First-principles data

In2GaAlP4 in Cm, -3% biaxial strain in the (001) plane, other dimensions held by r²SCAN -> mean nearest-neighbor separation 2.364 Å, shortest Ga–neighbor distance in the first coordination shell 2.321 Å, d_max from Ga to its first coordination shell 2.341 Å
InGaSe2, sheet, +0.75% biaxial strain in its plane by PBEsol -> mean nearest-neighbor separation 2.561 Å, vertical height h between the lowest and highest atoms 5.066 Å, shortest Se–neighbor distance in the first coordination shell 2.513 Å, d_max from Se to its first coordination shell 2.614 Å
ScAlN2 in P3m1, [0001] axis strained by +1.5%, remaining dimensions unchanged by r²SCAN -> mean nearest-neighbor separation 1.948 Å, shortest Al–neighbor distance in the first coordination shell 1.886 Å, d_max from Al to its first coordination shell 1.987 Å
PtPdNi2Si4 in Pm, +2.25% uniaxial strain along [010], other dimensions held by PBEsol -> mean nearest-neighbor separation 2.332 Å, shortest Si–neighbor distance in the first coordination shell 2.311 Å, d_max from Si to its first coordination shell 2.776 Å
ZrS2 (zirconium disulfide), isolated sheet, uniaxial ΔL/L_0 = +1.2% along the in-plane direction orthogonal to a shortest lattice vector by PBEsol -> mean nearest-neighbor separation 2.550 Å, vertical height h between the lowest and highest atoms 2.881 Å, shortest S–neighbor distance in the first coordination shell 2.550 Å, d_max from S to its first coordination shell 2.560 Å, in-plane transverse strain -0.219 %
HfS3 (hafnium trisulfide), isolated sheet by PBEsol -> mean nearest-neighbor separation 2.327 Å, vertical height h between the lowest and highest atoms 5.822 Å, a 3.562 Å, cell parameter along the b axis 5.034 Å, mean distance between the hafnium site and the 8 closest atoms 2.597 Å
RuFe2Pd in P4/mmm, (001) plane strained biaxially by -2.4%, remaining dimensions unchanged by PBE (remark: doubtful) -> mean nearest-neighbor separation 2.550 Å, shortest Fe–neighbor distance in the first coordination shell 2.535 Å, d_max from Fe to its first coordination shell 3.028 Å
Ga4AlP5 in R3m, applied [11-20]–[1-100] shear of +4.5% by r²SCAN -> mean nearest-neighbor separation 2.343 Å, shortest Al–neighbor distance in the first coordination shell 2.345 Å, d_max from Al to its first coordination shell 2.379 Å
Ni2AgAl in Fm-3m, in the Ni2GaAl lattice by PBEsol -> mean nearest-neighbor separation 2.482 Å, mean distance between the silver site and the 8 closest atoms 2.482 Å
MoSTe in P-3m1, (0001) plane strained biaxially by +1.6%, remaining dimensions unchanged by PBE+D3(BJ) -> mean nearest-neighbor separation 2.528 Å, shortest Mo–neighbor distance in the first coordination shell 2.434 Å, d_max from Mo to its first coordination shell 2.715 Å
MgZn2O3 in P3m1, [1-100] axis strained by -3%, remaining dimensions unchanged by PBEsol -> mean nearest-neighbor separation 1.952 Å, shortest Mg–neighbor distance in the first coordination shell 1.940 Å, d_max from Mg to its first coordination shell 1.965 Å
TaCuAl10 in R-3, [0001] axis strained by +2%, remaining dimensions unchanged by PBEsol -> mean nearest-neighbor separation 2.756 Å, shortest Ta–neighbor distance in the first coordination shell 2.798 Å, d_max from Ta to its first coordination shell 2.876 Å
CsYZr2O6 in P4/mmm, in the CsYV2O6 lattice by PBE -> mean nearest-neighbor separation 2.095 Å, mean distance between the zirconium site and the 6 closest atoms 1.977 Å
GeCSi6 in Cm, (100) plane strained biaxially by -3.6%, remaining dimensions unchanged by r²SCAN -> mean nearest-neighbor separation 2.099 Å, shortest Si–neighbor distance in the first coordination shell 1.898 Å, d_max from Si to its first coordination shell 2.369 Å
L10 MnPd in P4/mmm, applied [100]–[001] shear of +3.6% by PBE -> mean nearest-neighbor separation 2.683 Å, shortest Mn–neighbor distance in the first coordination shell 2.683 Å, d_max from Mn to its first coordination shell 2.842 Å
CoBr2 (cobalt bromide), isolated sheet by PBE (remark: not the ground state; doubtful) -> mean nearest-neighbor separation 2.424 Å, vertical height h between the lowest and highest atoms 2.707 Å, a 3.690 Å, cell parameter along the b axis 6.179 Å, mean distance between the cobalt site and the 4 closest atoms 2.477 Å